DFT results

Sr$_{2}$TiRuO$_{6}$ (space group No. 123) by LDA (remark: doubtful) => total magnetic moment per atom 0.02 μ_B/atom
vanadium dioxide(R), biaxially strained by +2.4% in the (001) plane by PBE => total magnetic moment per atom 0.33 μ_B/atom
SrFe$_{2}$HfO$_{6}$ (space group No. 146) by PBE => total magnetic moment per atom 0.00 μ_B/atom
barium iron niobate (space group No. 123), FM ordering by r2SCAN => total magnetic moment per atom 0.48 μ_B/atom